First-principles data

Q: What does a fit to the RPA's screening (on r2SCAN's bands) give for Ba4ZrO6 (space group R-3c)?
A: The range-separation parameter is 1.36 Å⁻¹.

Task: estimate the a fit to the RPA's screening (on r2SCAN's bands) result for InSbTe3 (space group R3m).
Answer: range-separation parameter 1.16 Å⁻¹

Q: What does a fit to the RPA's screening (on r2SCAN's bands) give for Sr4PI5 (space group C2/m)?
A: The range-separation parameter is 1.14 Å⁻¹.

Task: estimate the a fit to the RPA's screening (on r2SCAN's bands) result for MgHg2Te3 (space group Cc).
Answer: range-separation parameter 1.11 Å⁻¹

Q: What does a fit to the RPA's screening (on r2SCAN's bands) give for VBO4 (space group I-4)?
A: The range-separation parameter is 1.25 Å⁻¹.

Q: What does a fit to the RPA's screening (on r2SCAN's bands) give for Sb2AsSe2 (space group C2/m)?
A: The range-separation parameter is 1.21 Å⁻¹.

Q: What does a fit to the RPA's screening (on r2SCAN's bands) give for Hf2TiO6 (space group Pbcn)?
A: The range-separation parameter is 1.45 Å⁻¹.

Task: estimate the a fit to the RPA's screening (on r2SCAN's bands) result for KCOF3 (space group P21/c).
Answer: range-separation parameter 1.48 Å⁻¹

Q: What does a fit to the RPA's screening (on r2SCAN's bands) give for ZnAl2O4 spinel?
A: The range-separation parameter is 1.49 Å⁻¹.

Task: estimate the a fit to the RPA's screening (on r2SCAN's bands) result for SrZrO3 (space group R3m).
Answer: range-separation parameter 1.41 Å⁻¹

Q: What does a fit to the RPA's screening (on r2SCAN's bands) give for In4As3P (space group Pmm2)?
A: The range-separation parameter is 1.15 Å⁻¹.

Q: What does a fit to the RPA's screening (on r2SCAN's bands) give for Mg2GeO4 (space group Pnma)?
A: The range-separation parameter is 1.42 Å⁻¹.

Task: estimate the a fit to the RPA's screening (on r2SCAN's bands) result for Ga7AlP8 (space group F-43m).
Answer: range-separation parameter 1.24 Å⁻¹

Task: estimate the a fit to the RPA's screening (on r2SCAN's bands) result for Be2Sn2As3P (space group C2).
Answer: range-separation parameter 1.21 Å⁻¹

Q: What does a fit to the RPA's screening (on r2SCAN's bands) give for AgAlGeSe4 (space group I-4)?
A: The range-separation parameter is 1.20 Å⁻¹.

Q: What does a fit to the RPA's screening (on r2SCAN's bands) give for TlBiS2 (space group R-3m)?
A: The range-separation parameter is 1.20 Å⁻¹.

Q: What does a fit to the RPA's screening (on r2SCAN's bands) give for Ba5P2O2 (space group Ima2)?
A: The range-separation parameter is 1.16 Å⁻¹.

Q: What does a fit to the RPA's screening (on r2SCAN's bands) give for La2Si3O9 (space group P63/m)?
A: The range-separation parameter is 1.37 Å⁻¹.

Q: What does a fit to the RPA's screening (on r2SCAN's bands) give for Rb2AgTaS4 (space group Fddd)?
A: The range-separation parameter is 1.22 Å⁻¹.

Q: What does a fit to the RPA's screening (on r2SCAN's bands) give for Zr3GeO8 (space group I-42m)?
A: The range-separation parameter is 1.49 Å⁻¹.

Task: estimate the a fit to the RPA's screening (on r2SCAN's bands) result for Zr3SnO8 (space group P-1).
Answer: range-separation parameter 1.44 Å⁻¹

Task: estimate the a fit to the RPA's screening (on r2SCAN's bands) result for sodalite-type Sr4Al6WO16 (space group I-43m).
Answer: range-separation parameter 1.32 Å⁻¹

Task: estimate the a fit to the RPA's screening (on r2SCAN's bands) result for MgBeSn2P4 (space group I-4).
Answer: range-separation parameter 1.20 Å⁻¹

Q: What does a fit to the RPA's screening (on r2SCAN's bands) give for SrSn2O3 (space group Pcca)?
A: The range-separation parameter is 1.18 Å⁻¹.

Q: What does a fit to the RPA's screening (on r2SCAN's bands) give for bixbyite In2O3 (space group Ia-3)?
A: The range-separation parameter is 1.37 Å⁻¹.

Task: estimate the a fit to the RPA's screening (on r2SCAN's bands) result for Rb2TiW3O12 (space group R-3m).
Answer: range-separation parameter 1.27 Å⁻¹

Q: What does a fit to the RPA's screening (on r2SCAN's bands) give for Ga2AlAsSe3 (space group Cm)?
A: The range-separation parameter is 1.18 Å⁻¹.

Q: What does a fit to the RPA's screening (on r2SCAN's bands) give for Sn2O3 (space group R-3)?
A: The range-separation parameter is 1.26 Å⁻¹.

Task: estimate the a fit to the RPA's screening (on r2SCAN's bands) result for Na5Hf2F13 (space group C2/m).
Answer: range-separation parameter 1.42 Å⁻¹

Task: estimate the a fit to the RPA's screening (on r2SCAN's bands) result for KAgTe (space group P4/nmm).
Answer: range-separation parameter 1.17 Å⁻¹

Task: estimate the a fit to the RPA's screening (on r2SCAN's bands) result for La2MgO2Se2 (space group Ibam).
Answer: range-separation parameter 1.26 Å⁻¹

Task: estimate the a fit to the RPA's screening (on r2SCAN's bands) result for CuGa5Se8 (space group C2).
Answer: range-separation parameter 1.21 Å⁻¹